Task: estimate the Boltzmann equation in r2SCAN+U result for Ag4Mn3O8 (space group P41212) (temperature: 300).
Answer: mean relative phonon linewidth at room temperature (BTE, r2SCAN+U) 3.96 % and wave-like tunneling fraction of the lattice thermal conductivity at room temperature from the Boltzmann transport equation with r2SCAN+U 60.52 %

Task: estimate the Boltzmann equation in r2SCAN+U result for MnGe2O6 (space group P42/mnm) (temperature: 300, grain: 20).
Answer: mean relative phonon linewidth at room temperature (BTE, r2SCAN+U) 0.80 % and wave-like tunneling fraction of the lattice thermal conductivity at room temperature from the Boltzmann transport equation with r2SCAN+U 1.37 %

Q: What does Boltzmann equation in r2SCAN+U give for Mg3NiO4 (space group Pm-3m) (temperature: 300, grain: 20)?
A: The mean relative phonon linewidth at room temperature (BTE, r2SCAN+U) is 0.85 % and the wave-like tunneling fraction of the lattice thermal conductivity at room temperature from the Boltzmann transport equation with r2SCAN+U is 1.60 %.

Q: What does Boltzmann equation in r2SCAN+U give for LuTaV2O6 (space group R3) (temperature: 300)?
A: The mean relative phonon linewidth at room temperature (BTE, r2SCAN+U) is 1.40 % and the wave-like tunneling fraction of the lattice thermal conductivity at room temperature from the Boltzmann transport equation with r2SCAN+U is 2.00 %.

Q: What does Boltzmann equation in r2SCAN+U give for Mg17CoO18 (space group P-3m1) (temperature: 300)?
A: The mean relative phonon linewidth at room temperature (BTE, r2SCAN+U) is 0.78 %.

Task: estimate the Boltzmann equation in r2SCAN+U result for RbNiO2 (space group C2/m) (temperature: 300).
Answer: mean relative phonon linewidth at room temperature (BTE, r2SCAN+U) 3.32 % and wave-like tunneling fraction of the lattice thermal conductivity at room temperature from the Boltzmann transport equation with r2SCAN+U 3.95 %

Task: estimate the Boltzmann equation in r2SCAN+U result for ZnNiO2 (space group P4/mmm) (temperature: 300).
Answer: mean relative phonon linewidth at room temperature (BTE, r2SCAN+U) 3.20 % and wave-like tunneling fraction of the lattice thermal conductivity at room temperature from the Boltzmann transport equation with r2SCAN+U 2.00 %

Task: estimate the Boltzmann equation in r2SCAN+U result for Cu2TiO4 (space group I41/amd) (temperature: 300).
Answer: mean relative phonon linewidth at room temperature (BTE, r2SCAN+U) 1.59 % and wave-like tunneling fraction of the lattice thermal conductivity at room temperature from the Boltzmann transport equation with r2SCAN+U 4.01 %

Q: What does Boltzmann equation in r2SCAN+U give for Cu2SiO4 (space group I41/amd) (temperature: 300)?
A: The mean relative phonon linewidth at room temperature (BTE, r2SCAN+U) is 1.08 % and the wave-like tunneling fraction of the lattice thermal conductivity at room temperature from the Boltzmann transport equation with r2SCAN+U is 2.72 %.

Q: What does Boltzmann equation in r2SCAN+U give for CuCdPt2O6 (space group Cmmm) (temperature: 300)?
A: The mean relative phonon linewidth at room temperature (BTE, r2SCAN+U) is 0.65 % and the wave-like tunneling fraction of the lattice thermal conductivity at room temperature from the Boltzmann transport equation with r2SCAN+U is 0.55 %.

Q: What does Boltzmann equation in r2SCAN+U give for BaCu30O16 (space group C222) (temperature: 300)?
A: The mean relative phonon linewidth at room temperature (BTE, r2SCAN+U) is 4.35 % and the wave-like tunneling fraction of the lattice thermal conductivity at room temperature from the Boltzmann transport equation with r2SCAN+U is 44.10 %.

Task: estimate the Boltzmann equation in r2SCAN+U result for Cu2Pd3O5 (space group Cccm) (temperature: 300).
Answer: mean relative phonon linewidth at room temperature (BTE, r2SCAN+U) 0.49 % and wave-like tunneling fraction of the lattice thermal conductivity at room temperature from the Boltzmann transport equation with r2SCAN+U 1.19 %

Q: What does Boltzmann equation in r2SCAN+U+rVV10 give for NiAs2O6 (space group P-31m) (temperature: 300)?
A: The mean relative phonon linewidth at room temperature (BTE, r2SCAN+U) is 0.78 % and the wave-like tunneling fraction of the lattice thermal conductivity at room temperature from the Boltzmann transport equation with r2SCAN+U is 0.96 %.

Task: estimate the Boltzmann equation in r2SCAN+U result for spinel zinc iron oxide (temperature: 300).
Answer: mean relative phonon linewidth at room temperature (BTE, r2SCAN+U) 1.86 % and wave-like tunneling fraction of the lattice thermal conductivity at room temperature from the Boltzmann transport equation with r2SCAN+U 2.99 %

Task: estimate the Boltzmann equation in r2SCAN+U result for TlCuO (space group I-4m2) (temperature: 300).
Answer: mean relative phonon linewidth at room temperature (BTE, r2SCAN+U) 8.93 %

Task: estimate the Boltzmann equation in r2SCAN+U result for CdFe2F6 (space group P42/mnm) (temperature: 300, grain: 50).
Answer: mean relative phonon linewidth at room temperature (BTE, r2SCAN+U) 4.40 % and wave-like tunneling fraction of the lattice thermal conductivity at room temperature from the Boltzmann transport equation with r2SCAN+U 15.02 %

Task: estimate the Boltzmann equation in r2SCAN+U result for Cr2O3 (chromium sesquioxide) (space group Immm) (temperature: 300, grain: 20).
Answer: mean relative phonon linewidth at room temperature (BTE, r2SCAN+U) 0.49 % and wave-like tunneling fraction of the lattice thermal conductivity at room temperature from the Boltzmann transport equation with r2SCAN+U 0.31 %

Task: estimate the Boltzmann equation in r2SCAN+U result for MnZr(BO3)2 (space group R-3) (temperature: 300).
Answer: mean relative phonon linewidth at room temperature (BTE, r2SCAN+U) 1.65 % and wave-like tunneling fraction of the lattice thermal conductivity at room temperature from the Boltzmann transport equation with r2SCAN+U 4.38 %

Task: estimate the Boltzmann equation in r2SCAN+U+rVV10 result for WMoF6 (space group R-3) (temperature: 300).
Answer: mean relative phonon linewidth at room temperature (BTE, r2SCAN+U) 3.21 % and wave-like tunneling fraction of the lattice thermal conductivity at room temperature from the Boltzmann transport equation with r2SCAN+U 5.84 %

Q: What does Boltzmann equation in r2SCAN+U give for NiPdO2 (space group Pmmm) (temperature: 300)?
A: The mean relative phonon linewidth at room temperature (BTE, r2SCAN+U) is 0.44 % and the wave-like tunneling fraction of the lattice thermal conductivity at room temperature from the Boltzmann transport equation with r2SCAN+U is 0.09 %.

Task: estimate the Boltzmann equation in r2SCAN+U result for Zn3MoO4 (space group P-4m2) (temperature: 300).
Answer: mean relative phonon linewidth at room temperature (BTE, r2SCAN+U) 0.88 % and wave-like tunneling fraction of the lattice thermal conductivity at room temperature from the Boltzmann transport equation with r2SCAN+U 2.39 %

Q: What does Boltzmann equation in r2SCAN+U give for K15NaNi8O16 (space group P4/mmm) (temperature: 300)?
A: The mean relative phonon linewidth at room temperature (BTE, r2SCAN+U) is 8.11 %.

Q: What does Boltzmann equation in r2SCAN+U give for Na6NiO4 (space group Cc) (temperature: 300)?
A: The mean relative phonon linewidth at room temperature (BTE, r2SCAN+U) is 13.2 %.

Task: estimate the Boltzmann equation in r2SCAN+U result for CrB4O6N (space group P63mc) (temperature: 300, grain: 20).
Answer: mean relative phonon linewidth at room temperature (BTE, r2SCAN+U) 0.30 % and wave-like tunneling fraction of the lattice thermal conductivity at room temperature from the Boltzmann transport equation with r2SCAN+U 0.47 %